Simulation summary

| compound | functional | result |
|---|---|---|
| R-3c Cr2O3(0001) on P3121 AlPO4(0001) | r2SCAN+rVV10 | minimum distance across the interface d_min 1.71 angstrom; interface dipole (ID) -2.73 eV |
| body-centered cubic Na(110)/orthorhombic SrCaSi(100) stack | r2SCAN+rVV10 | minimum distance across the interface d_min 3.14 angstrom; interface dipole (ID) 1.28 eV |
| Pm-3m BaNbO3(100) on Fm-3m CaSe(100) | r2SCAN+rVV10 | minimum distance across the interface d_min 2.62 angstrom; interface dipole (ID) -0.690 eV |
| hexagonal Ru(0001)/monoclinic ZnSiO₃(100) stack | r2SCAN+rVV10 | minimum distance across the interface d_min 2.20 angstrom |
| NaCl-type NdSb(100)/cubic KCl(100) stack | r2SCAN+rVV10 | minimum distance across the interface d_min 3.14 angstrom; interface dipole (ID) 2.00 eV |
| tetragonal BaNb₄O₆(001)/tetragonal LaOF(001) stack | r2SCAN+rVV10 | minimum distance across the interface d_min 2.10 angstrom; interface dipole (ID) -1.46 eV |
| face-centered cubic Au(100)/orthorhombic ZnSb(010) stack, coincidence cell 2 | r2SCAN+rVV10 | minimum distance across the interface d_min 2.50 angstrom; interface dipole (ID) 0.590 eV |
| Fm-3m TiN(100) on Pn-3m SiC2N4(100) | r2SCAN+rVV10 | minimum distance across the interface d_min 1.72 angstrom; interface dipole (ID) -3.16 eV |